{"formula": "CrTaO4", "sg": "Cmmm", "case": "(010) face, film thickness 9.8 Å", "xc": "DFT (PBE)", "remark": "doubtful: it includes the strain energy of another functional's geometry", "γ_surf [J m-2]": 0.58}
{"formula": "MgZnF4", "sg": "Cmmm", "case": "(100) face, film thickness 6.5 Å", "xc": "HSE06@PBE", "valence band maximum below the vacuum level [eV]": 11.06}
{"formula": "Ga3P2As", "sg": "P3m1", "case": "(11-20) face, film thickness 7.9 Å", "xc": "vdW-DF-cx", "E_vac − E_CBM [eV]": 3.94}
{"formula": "rock-salt PbSe", "sg": "Fm-3m", "case": "(001) face, film thickness 18.3 Å", "xc": "DFT (PBEsol)", "valence band maximum below the vacuum level [eV]": 4.47}